With PBE0-D3(BJ)//ωB97X-D3(BJ), we obtain for the vapor-phase oxidative addition (OA) step Ni(CO)3 + HCl → NiHCl(CO)3 (remark: the same calculation in ωB97M-V missed its lab check on transition metals' reaction enthalpies) a molar reaction enthalpy ΔrH at T = 298 K of 26.7 kJ/mol.

Calculations on a loss peak (mostly the Si-H stretch of SiH bonded to Ge and two Si) in the infrared difference spectrum (after less before, reacting groups only, field normal to the surface, 20 cm-1 line width) of the step H* + H* → H2(g) (at the two atoms of one dimer (Si-H and Ge-H)) on otherwise clean Si(001)-2×1 (2.4 nm² cell) with r²SCAN+rVV10 (remark: not checked against measurements; this method's intensities are noisy on Si and Ge, and weak ones by twofold or more; the product may have lower forms) yield an IR intensity loss per cell (equivalent single line of the same peak height) of 15 km/mol.

Calculations on adsorbed Si2Cl6 on bare amorphous InGaZnO4 (coverage 0.86 per nm², reacted: split into Si2Cl5 (on O and Zn) and Cl (on Ga), 1 Si-Cl bond opened) with rev-vdW-DF2//r²SCAN+rVV10 (remark: not checked against measurements; one small patch, and a learned potential made the glass; other products may be lower) yield a reactive chemisorption energy, gas-phase reference (negative = exothermic) of -2.86 eV.

Calculations on an O vacancy near the SiO2/Si0.75Ge0.25(001) interface, Si0.75Ge0.25 coherently strained to Si (0.9 Å into the Si0.75Ge0.25 from interface 1, total charge 0, reaction: Si-Si + HF → Si-F + H-Si) with HSE06 + transition-state theory with a kT/h prefactor (remark: one path at one site in one model; not checked against measurements) yield a log10 kr (s⁻¹, ZPE-corrected, T = 125 °C) of -17.1 and a log10 kr (s⁻¹, ZPE-corrected, T = 400 °C) of -4.6.

Calculations on the etch step *GeF + *O + HF(g) + H2O(g) → *GeF-F + *O-H + H2O(g) (HF splitting its H-F bond over GeF and O, with H2O as the proton's relay) on fluorinated rutile GeO2(110), with 5.6 terminal F and 5.6 bridging F per nm² (1.07 nm² cell) with ωB97M-V//r²SCAN+rVV10 (remark: not checked against measurements; other bonds change too; sensitive to the slab's thickness) yield a reaction energy at infinite separation of both reactants and products of 1.11 eV, an energy of reaction from the isolated reactants to the adsorbed products, without desorption of 1.03 eV and an energy to desorb the gaseous product of 0.08 eV.

Calculations on an H atom (neighbours Zn at 1.67 Å (which has 3 O), Ga at 1.86 Å (5 O); nearest O at 2.45 and 2.55 Å) at interstitial H (charge -1; as H on metal; nearest metals Zn at 1.7 Å, Ga at 1.9 Å, Ga at 2.5 Å, Ga at 2.8 Å and Zn at 3.1 Å) in amorphous In-Ga-Zn oxide (In:Ga:Zn = 1:2:1) with HSE06 on r²SCAN geometries (remark: such values missed their lab check, which had only other elements; a learned potential made the glass; usually not the lowest form at this charge; includes a lasting rearrangement of the glass) yield a C_Q (e²qQ/h) of ²H of 0.053 MHz and an EFG tensor asymmetry of 0.33.

With optB88-vdW//rev-vdW-DF2, we obtain for MeCpH adsorbed on Ru(0001) (MeCpH: 1-methylcyclopentadiene) (remark: the same calculation in rev-vdW-DF2 missed its lab check on binding energies) a harmonic Gibbs free energy of adsorption at 10 Pa and 200 °C of -0.87 eV, a harmonic Gibbs free energy of adsorption at 10 Pa and 300 °C of -0.58 eV and a harmonic Gibbs free energy of adsorption at 10 Pa and 400 °C of -0.30 eV.

Calculations on the post-reaction complex of the ligand exchange NbI5 + Al(CH3)3 → Nb(CH3)I4 + Al(CH3)2I in the gas phase (spin singlet) with r²SCAN-D4//ωB97X-D3(BJ) (remark: not checked against measurements) yield a ΔH(298 K) relative to separated reactants of -79.7 kJ/mol.

With HSE06 on r²SCAN geometries, we obtain for an In atom (bonded to 5 O; 2.67 Å from the defect) at interstitial H (charge +1; as a hydroxyl; nearest metals Ga at 2.4 Å, In at 2.7 Å, In at 2.7 Å, Ga at 3.0 Å and Zn at 3.3 Å) in amorphous InGaZnO_x (In/Ga/Zn molar ratio 1/3/2) (remark: such values missed their lab check, which had only other elements; a learned potential made the glass; the sign means little, as η is near 1) a quadrupole coupling constant C_Q of ¹¹⁵In of -179 MHz.

Calculations on an orthorhombic (Pca2_1) ZrO2(001) ferroelectric capacitor with Nb(110) electrodes at zero bias (t = 8 cation planes, Nb (bcc) strained to film, abrupt, single-domain, P relative to Fm-3m fluorite) with r²SCAN+rVV10 (remark: not checked against measurements) yield an out-of-plane E-field in the film (negative if depolarizing) of -1.7 MV/cm.

With r²SCAN+rVV10//rev-vdW-DF2, we obtain for CHCCHCHCCH adsorbed on W(110) (remark: the same calculation in rev-vdW-DF2 missed its lab check) an adsorption energy, with more negative values meaning stronger binding of -9.46 eV and an energy of formation from CH4(g) and H2(g) of 3.14 eV.

Calculations on the reaction C4H12NOSi* + H2O → C4H13NOSi + OH* at a full inhibitor layer of bis(dimethylamino)dimethylsilane (bound by SiMe2(NMe2)2 + H* → SiC4H12N* + C2H7N; 2.3 per nm²) on hydroxylated monoclinic ZrO2 (-111) surface with a bridging OH density of 4.5 nm⁻² (at a gas pressure of 10 Pa, in a 1.33 nm² simulation cell) with transition-state theory on r²SCAN+rVV10 (remark: this method missed its lab check on layers' densities and losses) yield an Arrhenius activation energy of the gaseous product's desorption step, 250 °C of 1.29 eV, a lg(A/s⁻¹), desorption of the gaseous product, T = 250 °C of 17.9 and a log10 of the desorption rate constant of the gaseous product in s⁻¹ at 250 °C of 5.5.

Calculations on Ca2Ir2Si (space group C2/c) (r²SCAN geometry, b < c < a setting) with PBEsol + Boltzmann transport with a constant relaxation time (remark: the same calculation in r2SCAN missed its lab check on Hall coefficients for a constant mean free path; so anisotropic that a polycrystal's value can lie far from the mean) yield a directionally averaged low-field Hall coefficient R0 at T = 295 K of 3.27 ×10⁻¹⁰ m³/C.

Calculations on MoBr2(a) → MoBr(a) + Br(a) on Si-terminated t-MoSi2(112) predosed to a coverage of 12.1 O atoms/nm² (1.24 nm² of surface per periodic cell) with optB88-vdW//rev-vdW-DF2 (remark: the same calculation in rev-vdW-DF2 missed its lab check on clean surfaces' barriers; the layer has a lower arrangement that the search missed; the saddle has no imaginary mode on a rigid slab; the surface itself rearranges; may include a further rebuilding of the surface) yield a coverage-induced shift of the transition-state energy from its clean-surface value, both relative to the gas phase of 2.07 eV.

With r2SCAN meta-GGA, we obtain for gallium-site iron (FeGa) in monoclinic Ga2O3 (Wyckoff letter i, multiplicity 4, bonded to 6 O, mean bond length 2.00 Å) an unpaired electron number in the q = +2 state of 3, an unpaired electron number in the q = 0 state of 5, an unpaired electron number in the q = -1 state of 4, a local magnetic moment on the Fe atom in charge state +2, within its PAW sphere of 2.52 Bohr magnetons, a local magnetic moment on the Fe atom in charge state 0, within its PAW sphere of 4.14 Bohr magnetons and a local magnetic moment on the Fe atom in charge state -1, within its PAW sphere of 3.62 Bohr magnetons.

Calculations on decomposition of chemisorbed OH into hydrogen and oxygen adatoms on Mo(110) pre-covered with 10.7 oxygen atoms per nm² (1.12 nm² of surface per periodic cell) with harmonic transition-state theory on RPBE//rev-vdW-DF2 (remark: the layer rearranges into a lower form than its reference; the layer has a lower arrangement that the search missed) yield a log10(k_rev/s⁻¹) at 300 °C, per site at unit coverages of -1.4.

With a collision-limit estimate on ωB97M-V//PBE0-D3(BJ), we obtain for the gas-phase reaction RhCp(C2H4)2 → RhCp(C2H4) + C2H4 (remark: not checked against measurements) a log₁₀ of the upper-bound high-pressure-limit rate coefficient in s⁻¹ at 200 °C of 0.8, a log₁₀ of the upper-bound high-pressure-limit rate coefficient in s⁻¹ at 300 °C of 3.8 and a log₁₀ of the upper-bound high-pressure-limit rate coefficient in s⁻¹ at 400 °C of 5.9.

With HSE06 hybrid DFT, we obtain for gallium-site iron (FeGa) in wurtzite GaN (space group P63mc) (charge 0, spin 5/2, about C3v symmetry, nucleus: Ga with 4 N at 1.94 to 1.95 Å, 3.18 Å from the atom with the most spin, mean of 3 alike) a ⁶⁹Ga nuclear quadrupole coupling eQV_zz/h of 3.35 MHz, an asymmetry parameter of the electric-field-gradient (EFG) tensor of 0.04, a net spin within the atom's Voronoi cell of 0.008 electrons, an atomic s spin population ρs (PAW sphere) of 0.002 electrons, a PAW-sphere p spin population of the atom of 0.004 electrons and a Nd↑ − Nd↓ in the atom's PAW sphere of 0.003 electrons.

With HSE06 + Boltzmann transport with a constant mean free path, we obtain for C15 HfW2 (r²SCAN geometry) (remark: the same calculation in r2SCAN missed its lab check; the mean Hall coefficient's sign depends on the scattering that is assumed) an ordinary Hall effect (OHE) coefficient at 295 K (weak field, negative for electrons) of -3.57 ×10⁻¹⁰ m³/C.

Calculations on wurtzite GaN co-doped with Li (12.5% of cation sites) and P (12.5% of cation sites) (zero stress, one Ga36Li6P6N48 special quasirandom structure (SQS)) with r²SCAN+rVV10 (remark: this method missed its lab check) yield an optical dielectric constant normal to the c-axis of 5.28 and an electronic dielectric constant along [0001] of 5.45.

Calculations on polar orthorhombic HfO2 (space group 29) with cation-site Y at 12.5% and compensating O vacancies on 3.12% of the O sublattice ((111) film, 0% epitaxial strain, one Hf28Y4O62 SQS supercell) with r2SCAN meta-GGA (remark: not checked against measurements) yield an average low-frequency dielectric constant at constant strain of 22.3, an out-of-plane static dielectric constant at fixed strain of 21.8, an orientationally averaged ε∞ of 4.56, a low-frequency dielectric constant along [100], the long axis, at constant strain of 19.4, an εb at fixed strain (static) of 23.0 and a static dielectric constant parallel to the polarization axis c at constant strain of 24.6.

Calculations on gaseous Mo(C4H6)(CO)3 (name: (butadiene)tricarbonylmolybdenum) with binary-encounter-Bethe (BEB) theory on Hartree-Fock orbitals with an ωB97M-V threshold (remark: not checked against measurements; Hartree-Fock's electronic state may differ from DFT's) yield a total electron-impact ionization cross section at 50 eV of 20.9 Å², a total electron-impact ionization cross section at 70 eV of 22.5 Å², a total electron-impact ionization cross section at 100 eV of 22.3 Å², a total electron-impact ionization cross section at 200 eV of 18.3 Å², a total electron-impact ionization cross section at 500 eV of 11.0 Å² and a total electron-impact ionization cross section at 1000 eV of 6.75 Å².

Calculations on carbon-site gold (AuC) in 3C-SiC (defects of charge +3, ignoring scattering from mobile carriers) with r²SCAN + T-matrix and Boltzmann transport (remark: this method missed its lab check on dopants that give free carriers; the defect's scattering is probably a little low) yield a critical defect density nc for a 10% loss of lattice thermal conductivity (LTC) at 300 K of 2.8e+18 cm⁻³ and a critical defect density nc for a 50% loss of lattice thermal conductivity (LTC) at 300 K of 3.9e+19 cm⁻³.

Calculations on the ligand transfer O* + SO2Cl2 → O-SO2Cl* + Cl*, which hands Cl to a top Ti atom (originally bonded to 5 O) on clean anatase TiO2 (101) slab (simulation cell with a 1.55 nm² cross-section parallel to the surface) with transition-state theory on RPBE//r²SCAN+rVV10 (remark: not checked against measurements) yield a log10 of the rate per empty site in s⁻¹ for gas-phase reactant at 1 Torr crossing the barrier at 150 °C of -20.3, a log10 of the rate per empty site in s⁻¹ for gas-phase reactant at 1 Torr crossing the barrier at 250 °C of -16.4 and a log10 of the rate per empty site in s⁻¹ for gas-phase reactant at 1 Torr crossing the barrier at 350 °C of -13.7.

Calculations on the gas-phase dissociative ionization e⁻ + MoF2(NH2) → MoF(NH2) + F⁺ + 2 e⁻ with CCSD(T)//ωB97X-D3(BJ) (remark: not checked against measurements) yield a thermochemical onset at 0 K of 22.79 eV.

Calculations on the reaction Co(CO)4* → Co(CO)3* + CO* on Co/Si-terminated CoSi(100) with RPBE//rev-vdW-DF2 (remark: it probably has a faster way to split; no saddle was found on the path; a reactant or product has no intact minimum) yield a top of the proposed energy profile, with the gas-phase reactant as the zero of energy of -1.41 eV.

With transition-state theory on PBEsol with r²SCAN+rVV10's prefactor, we obtain for a lone platinum adatom on otherwise adsorbate-free β-Si3N4(0001) (remark: the same calculation in r2SCAN+rVV10 missed its lab check on barriers; the surface is metastable, as it has a lower form) a single-path hopping rate in the most favourable direction at 25 °C of 1.7e-30 s⁻¹, a single-path hopping rate in the most favourable direction at 100 °C of 5.5e-22 s⁻¹, a single-path hopping rate in the most favourable direction at 250 °C of 2.7e-12 s⁻¹ and a single-path hopping rate in the most favourable direction at 400 °C of 6.5e-07 s⁻¹.

Calculations on CH3CHCH3* → CH3CCH3* + H* on the Al-terminated Al3Ti(110) surface with RPBE//rev-vdW-DF2 yield an activation barrier relative to the adsorbed reactant of 1.76 eV.

Calculations on an In atom (bonded to 6 O at 2.09 to 2.40 Å) in amorphous InGaZnO_x (In/Ga/Zn molar ratio 5/1/3) (pristine, quenched model 4) with HSE06 on r²SCAN geometries (remark: such values missed their lab check, which had only other elements; a learned potential made the glass) yield a quadrupole coupling constant C_Q of ¹¹⁵In of -308 MHz.

Calculations on interstitial H in amorphous In-Zn oxide (In:Zn = 1:3) (153-atom sample no. 3) with r²SCAN + transition-state theory (remark: a learned potential made the glass; not checked against measurements) yield a proton-to-deuteron diffusion coefficient ratio at 100 °C of 1.5, a proton-to-deuteron diffusion coefficient ratio at 200 °C of 1.5, a proton-to-deuteron diffusion coefficient ratio at 300 °C of 1.5 and a proton-to-deuteron diffusion coefficient ratio at 400 °C of 1.4.

With HSE06 on r²SCAN geometries, we obtain for a Zn atom (bonded to 5 O at 1.92 to 2.29 Å) in amorphous InGaZnO_x (In/Ga/Zn molar ratio 2/2/1) (pristine, quenched model 4) (remark: such values missed their lab check; a learned potential made the glass) a ⁶⁷Zn C_Q of 22.0 MHz.

Calculations on one He atom in a-SiO2 (energetically preferred site in one glass model, centered 3.05 Å from the nearest atom of the unperturbed network, closest approach He–O at 3.06 Å) with PBE0-D3(BJ) on r²SCAN+rVV10 geometries (remark: not checked against measurements; a learned potential made the glass) yield a gas insertion energy E_ins (w.r.t. the free gas, negative for binding) of -0.06 eV.